Simulation summary

layer of sphalerite-structure BN 6 micrometres thick containing 2 × 10¹⁵ dopants per cubic centimetre by GGA-PBEsol → formation energy relative to the binaries 0.0 meV atom⁻¹
AlIn₃As₄ subjected to a strain of +1.1% by GGA-PBEsol → formation energy relative to the binaries 7.7 meV atom⁻¹